Hg2Cd2S3Te (#156) was studied in PBE (remark: doubtful), where its GH equals 11.94 GPa, its Young's modulus E in the Hill approximation equals 32.92 GPa, its elastic constant C11 equals 60.32 GPa, its elastic constant C12 equals 43.80 GPa, its elastic constant C13 equals 30.40 GPa and its elastic constant C33 equals 77.62 GPa. Within PBE, the niobium nickel silicide Nb4NiSi3 (#140) is found to have a net magnetization of 0.0 μB per atom. In2Ga2Se3Te (P3m1) was studied in r2SCAN+D3(BJ), where its mh* (harmonic average over directions) equals 0.223 m_e. the indium gallium aluminum oxide InGa2AlO6 (#8) (+1% biaxial strain in the (010) plane) was studied in MACE-MPA-0 (machine-learned potential), where its energy relative to the unstrained structure equals 1.983 meV atom⁻¹ and its mean biaxial stress (tension positive) equals 2.716 GPa.